Simulation summary

| formula | space group | case | functional | remark | result |
|---|---|---|---|---|---|
| hydroxylated monoclinic HfO2(001), with 7.6 bridging OH per nm² | - | reaction O-H* + O-InMe2* → (O)2InMe* + CH4 (later ligand exchange; following O-H* + InMe3 → O-InMe2* + CH4; the grafted In is bonded to two O of the surface), 1.06 nm² cell | rev-vdW-DF2//r2SCAN+rVV10 | not checked against measurements | ΔE_rxn (to separated products) -0.13 eV; ΔE_r to the adsorbed state, before desorption -0.32 eV; energy required to desorb the gaseous product 0.20 eV |
| α-AlF3(01-12) at its sixfold-coordinated site | - | reaction Al* + 3 F* + SiBr4(g) → Al vacancy + AlF2Br(g) + SiFBr3(g) at a top Al atom (originally bonded to 6 F), 1.92 nm² cell | r2SCAN+rVV10 | this method missed its lab check on which materials etch | energy of the overall reaction per atom removed 5.43 eV |
| a single Au adatom at a B step (with a triangular microfacet) of Al(111) | - | - | transition-state theory on RPBE with r2SCAN+rVV10's prefactor | the same calculation in r2SCAN+rVV10 missed its lab check on barriers | hop-over (roll-over) step-descent rate per path at 25 °C 4.7e+09 s⁻¹; hop-over (roll-over) step-descent rate per path at 100 °C 1.5e+10 s⁻¹; hop-over (roll-over) step-descent rate per path at 250 °C 5.9e+10 s⁻¹ |
| Sr interstitial in a-AlN | - | charge +2, Fermi level at mid-gap, mean over cells' lowest sites | r2SCAN+rVV10 on r2SCAN geometries | not checked against measurements; a learned potential made the glass; the glass settled further in some cells | E_sol (ref. bulk Sr) -0.10 eV; solution energy relative to a free Sr atom -2.08 eV |
| a-In–Ga–Zn–O with cation ratio In:Ga:Zn = 1:4:1 | - | O atom (neighbours Ga at 1.90 Å (which has 4 O), Ga at 1.92 Å (4 O), In at 2.08 Å (4 O); 2.44 Å from the defect) at an O vacancy (charge 0; the missing O was bonded to 3 Ga; nearest metals Ga at 1.4 Å, Ga at 1.7 Å, Ga at 2.0 Å, Ga at 3.3 Å and Ga at 3.7 Å) | HSE06 ΔSCF on r2SCAN geometries | not checked against measurements; a learned potential made the glass; includes a lasting rearrangement of the glass | O 1s core-level shift (CLS) from the mean O binding energy in the pristine film 0.62 eV |
| c-In2O3 | - | Mo incorporated on the In sublattice, C2-symmetric In site, charge +2, 1 unpaired electron, no free-carrier scattering, 1e20 defects/cm³ | PBEsol (partly with r2SCAN force constants) + T-matrix and Boltzmann transport | the same calculation in r2SCAN missed its lab check on dopants that give free carriers; the defect's scattering is probably a little low; leaves out scattering by the defect's spin or reorientation; the force constants are rough; sensitive to a small gap between the defect's levels | lattice thermal conductivity at 300 K with a boundary scattering length of 20 nm 3.24 W/mK; lattice thermal conductivity at 300 K with a boundary scattering length of 100 nm 5.28 W/mK; lattice thermal conductivity at 300 K with a boundary scattering length of 1000 nm 8.90 W/mK |
| the gas-phase dissociative ionization e⁻ + Y(iPr-fmd)3 → Y(iPr-fmd)2 + iPr-fmd⁺ (rearranged) + 2 e⁻ | - | iPr-fmd: N,N'-diisopropylformamidinato | ωB97M-V//ωB97X-D3(BJ) | not checked against measurements | thermodynamic threshold energy at 0 K 11.04 eV |
| bromellite (BeO) | - | Sr incorporated on the Be sublattice | r2SCAN with HSE06 band edges | - | q_max (stable charge states) 1 e; lowest value of q among the stable charge states -2 e |
| hydroxylated α-Al2O3(0001) (15.3 bridging OH nm⁻²) | - | reaction O-ZnEt* + H2O → O-Zn(OH)* + C2H6 (co-reactant's ligand exchange; following O-H* + ZnEt2 → O-ZnEt* + C2H6; the grafted Zn is bonded to one O and two OH of the surface), 1.37 nm² cell | RPBE//r2SCAN+rVV10 | r2SCAN+rVV10 missed its lab check on barriers; the reference surface relaxed to a lower form | ΔE‡ relative to the adsorbed reactants 1.40 eV; E_TS relative to the separated reactants 1.14 eV; reverse activation energy relative to the adsorbed products 1.69 eV |
| α-quartz SiO2 | - | defect pair of Hf incorporated on the Si sublattice and Na at an interstitial site, net spin 0 μB at charge +1 and 1 μB at charge 0 | HSE06 hybrid DFT | one charge is never the lowest (negative U); from an extrapolated curve; such values missed their lab check | relaxation energy in charge state 0, from the equilibrium geometry of charge state +1 1.58 eV; mean number of phonons emitted (Huang–Rhys factor) on relaxing in charge state 0 from the charge +1 geometry 51 |
| GaN | P63mc | recoiling N atom, wurtzite structure, bonded to 4 Ga, 192-atom cell at 0 K, kicked along [-0.37 1 -0.63 0.32], 20° from pointing at a bonded neighbour, on a line that passes 0.7 Å from the Ga atom 1.8 Å ahead, one trajectory after a recoil of 29.7 eV | r2SCAN molecular dynamics | may depend on the k-points and the cell's size | PE at 26.46 fs, referenced to the perfect lattice 14.61 eV; PE at 38.42 fs, referenced to the perfect lattice 17.75 eV; PE at 58.59 fs, referenced to the perfect lattice 20.23 eV; PE at 88.31 fs, referenced to the perfect lattice 22.87 eV; PE at 132.05 fs, referenced to the perfect lattice 21.93 eV; PE at 195.97 fs, referenced to the perfect lattice 15.67 eV |
| In at the coincidence interface of Mo(110) with β-Si3N4(0001) | - | one solute atom per 1.05 nm², matched at 15:2 surface cells, rotated by 19.5°, Si3N4 strained by 3.6% and 1.5% | r2SCAN meta-GGA | this method missed its lab check; an idealized interface, with no sites tried inside the Si3N4; the fracture surfaces are metastable; the parted face has a broken bond, near which the guest sits; includes a transfer of charge that parted faces wouldn't have | Rice-Wang strengthening energy per solute atom (positive = strengthening, negative = embrittling), solute remaining on the Si3N4 surface -1.40 eV; ΔW_sep/A, solute on the Si3N4 fracture surface -0.21 J m-2 |
| cubic HfC | Fm-3m | Fe incorporated on the Hf sublattice, rich limits set by the pure elements or spontaneous vacancies, ignoring other compounds | optB86b-vdW on r2SCAN geometries | not checked against measurements | heat of solution of bulk iron at the Hf-rich limit 4.21 eV; heat of solution of bulk iron at the C-rich limit 2.80 eV |
| RhAl | Pm-3m | randomly placed Ti atoms on Al sites, 11.8 per 100 lattice sites, or 24% of the Al sites | DFT (PBEsol) | - | d_min(Ti–Ti) 3.01 Å; closest Ti···Al contact 2.94 Å; closest Ti···Rh contact 2.55 Å; d_min(Al–Al) 2.96 Å; closest Al···Rh contact 2.57 Å; d_min(Rh–Rh) 2.94 Å |
| a-GaZnO (Ga:Zn = 1:2) | - | Zn atom (neighbours O at 1.97, 2.02, 2.13 and 2.24 Å; H at 1.64 Å; nearest metal Zn at 2.57 Å; 1.64 Å from the defect) at interstitial H (charge -1; as H on metal; nearest metals Zn at 1.6 Å, Zn at 1.7 Å, Zn at 2.3 Å, Zn at 2.5 Å and Ga at 2.9 Å) | r2SCAN meta-GGA | not checked against measurements; a learned potential made the glass; usually not the lowest form at this charge; without the cell's charged background, about 0.2 eV higher per unit of positive charge; with the core hole its sign may differ | initial-state Zn 1s binding energy relative to the average for zinc in the defect-free film 0.26 eV; initial-state zinc 1s core-electron binding energy minus that of the same atom without the defect 0.29 eV |
| Ir substituting for one Nb atom at a depth of 3.3 Å in Si-terminated NbSi2(10-12) | - | - | r2SCAN+rVV10 on rescaled rev-vdW-DF2 geometries | the same calculation in rev-vdW-DF2 missed its lab check on pure metals | E_f(Ir_Nb) with respect to solid Ir and Nb 0.72 eV; impurity segregation energy, E(this site) − E(same site type 4.1 Å deep) -0.36 eV |
| ZnO | - | As incorporated on the O sublattice, neutral, 1 unpaired electron | PBEsol (partly with r2SCAN force constants) + T-matrix | not checked against measurements; leaves out scattering by the defect's spin or reorientation; sensitive to a small gap between the defect's levels | lowest-lying phonon scattering resonance frequency, phase-shift derived, sharp or broad 1.7 THz |
| reaction Ru(dmbd)(CO)3* → Ru(CH3C(CH)C(CH2)CH3)(CO)3* + H* on Ru(10-15) precovered with 11.8 H per nm² | - | 1.69 nm² cell, dmbd: 2,3-dimethylbutadiene | RPBE//rev-vdW-DF2 | - | E_a,app (from the gas-phase reactant) 1.48 eV |
| alpha-quartz GeO2 | P3_121 | defect pair of F incorporated on the O sublattice and an O vacancy defect, charge 0, spin 1/2, about C1 symmetry | DD-PBE0 on HSE06 geometries | this charge is never the stable one | total net spin on fluorine atoms 0.01 electrons; total net spin on germanium atoms 0.62 electrons; total net spin on oxygen atoms 0.37 electrons |
| Ni | Fm-3m | free-standing 0.49 nm thick (110) film, 4 atomic layers | DFT (PBEsol) | - | electronic density of states at the Fermi energy, N(E_F) 2.27 states/(eV atom) |
| fluorite CeO2 | - | Cu incorporated on the Ce sublattice | G0W0@r2SCAN + r2SCAN relaxation energies | less sure for a partly filled d or f shell; r2SCAN misplaces the host's 4f levels; a lower state may be missing; the host's gap may be too narrow; not converged with the cell's size; not checked against measurements | (−/2−) thermodynamic transition level above the valence band edge 1.87 eV |
| Si2N2O | Cmc21 | N on O's site next to O on N's site, charge +1, spin 1/2, about C1 symmetry, nucleus: N with 3 Si at 1.70 to 1.74 Å, 2.68 Å from the atom with the most spin | r2SCAN on HSE06 geometries | in a test radical the isotropic part was over 25% off the all-electron value | ¹⁴N isotropic hyperfine coupling constant 9.32 MHz; dipolar hyperfine coupling T of ¹⁴N (A∥ = A_iso + 2T) 3.66 MHz |
| the reaction Co(Me-amd)2* → Co(CH3NC(CH2)NCH3)(Me-amd)* + H* on Si-terminated CoSi2(111) precovered with 2.7 N(CH3)2 per nm² | - | 1.49 nm² cell, Me-amd: N,N'-dimethylacetamidinate | rev-vdW-DF2 | this method missed its lab check on clean surfaces' barriers | E_a,app (from the gas-phase reactant) -2.32 eV; change in apparent activation energy relative to the clean surface, both measured from the gas phase 1.10 eV |
| ferroelectric Pca2_1 HfO2(001) film sandwiched between W(110) electrodes under short-circuit conditions | - | 8 cation planes thick, bcc W strained to fit the film, abrupt single-domain model, polarization counted from cubic fluorite, with 1 O added for each outermost cation at its top interface | PBEsol on r2SCAN+rVV10 geometries | not checked against measurements | shift in the average of the top and bottom electron barriers on switching the polarization from down to up -0.39 eV; energy asymmetry between the polar states, E(P_up) − E(P_down) 0.04 J m-2 |
| a-InGaO (In:Ga = 3:1) | - | In atom (bonded to 5 O and 1 H; to 7 O without the defect; 2.28 Å from the defect) at an O vacancy holding one H (charge +1; as H on metal; the missing O was bonded to 4 In; nearest metals In at 1.9 Å, In at 2.3 Å, In at 2.6 Å, In at 2.8 Å and In at 3.3 Å) | r2SCAN meta-GGA | not checked against measurements; a learned potential made the glass; without the cell's charged background, about 0.2 eV higher per unit of positive charge; with the core hole its sign may differ | initial-state In 1s binding energy relative to the average for indium in the defect-free film 0.18 eV; initial-state indium 1s core-electron binding energy minus that of the same atom without the defect 0.00 eV |
| dissociation of TaI5* into TaI4* and I* on the Al-terminated Al3Ta(110) surface precovered with 17.2 Al atoms/nm² | - | 1.4 nm² cell | harmonic transition-state theory on r2SCAN+rVV10//rev-vdW-DF2 | the same calculation in rev-vdW-DF2 missed its lab check on clean surfaces' barriers; the surface itself rearranges; may be too fast, as any rise to the separated fragments isn't counted | lg(k_fwd/s⁻¹) at 200 °C 12.6; lg(k_fwd/s⁻¹) at 300 °C 12.6; lg(k_fwd/s⁻¹) at 400 °C 12.5 |
| AlN | - | defect pair of Ca incorporated on the Al sublattice and a N vacancy defect, charge +1, spin 1/2, about Cs symmetry, nucleus: Ca with 4 N at 2.19 to 2.87 Å, part of the defect, 3.11 Å from the atom with the most spin | DD-PBE0 on HSE06 geometries | the isotropic part lacks core polarization | ⁴³Ca Fermi-contact hyperfine constant -53.4 MHz; anisotropic ⁴³Ca hyperfine constant b (A∥ = a + 2b) -6.86 MHz |
| the reaction (CH3)3CNH2* → (CH3)3CNH* + H* on Mo(110) precovered with 1.8 CH2CHCHCH2 per nm² | - | 1.12 nm² cell | harmonic transition-state theory on r2SCAN+rVV10//rev-vdW-DF2 | the same calculation in rev-vdW-DF2 missed its lab check on clean surfaces' barriers; the layer has a lower arrangement that the search missed; may be too fast, as any rise to the separated fragments isn't counted | lg(k_fwd/s⁻¹) at 200 °C 7.5; lg(k_fwd/s⁻¹) at 300 °C 8.4; lg(k_fwd/s⁻¹) at 400 °C 9.1 |
| reaction WCl6* → WCl5* + Cl* on Si-terminated tetragonal WSi2(112) precovered with 4.8 CH3 per nm² | - | 1.24 nm² cell | r2SCAN+rVV10//rev-vdW-DF2 | the same calculation in rev-vdW-DF2 missed its lab check on clean surfaces' barriers; an adsorbed state may be short-lived; the barrier may be too high, as the path starts above the reactants' lowest state; the layer rearranges into a higher form than its reference, and a lower one may exist | reverse reaction barrier with respect to separately adsorbed products 0.45 eV |
| cubic Cu | Fm-3m | foreign Pt atom on the (100) crystal face, unreconstructed, with the step along [011], on the vicinal (9 -1 1) surface with terraces 11.4 Å wide, one Pt per 7.6 Å of step, relative to Pt in place of a top-layer Cu atom in the terrace's middle | DFT (PBEsol) | not checked against measurements | site energy of the solute embedded in the step edge in place of one copper atom 0.04 eV; relative energy of the solute on a first-layer Cu lattice site at the base of the step -0.26 eV; E_site (solute adatom attached to the step, μ_Cu = E_bulk per atom) 0.65 eV; relative energy of the adatom-on-terrace configuration (additional Cu atom taken at the bulk energy per atom) 1.22 eV |
| bare β-Ga2O3 (010) surface | - | surface Ga atom (bonded to 3 O, and to Cl of the adsorbate; 0.2 Å below the adsorbate-free surface's top heavy atom) beside reacted AlMe2Cl (split into CH3AlCl (on Ga and O) and CH3 (on Ga)), coverage 0.73 per nm² | HSE06 ΔSCF on r2SCAN+rVV10 geometries | its lab check passed, but had no case like this; the surface is metastable, as it has a lower form; other products may be lower | Ga 2p3/2 chemical shift referenced to the substrate's own Ga 2p3/2 line 0.11 eV |
| an extra Ag atom in amorphous HfSiO4 | - | charge 0, mean over cells' lowest sites | r2SCAN meta-GGA | not checked against measurements; a learned potential made the glass; an electronic state is unsure | E_sol (ref. bulk Ag) 2.07 eV; solution energy relative to a free Ag atom -0.80 eV |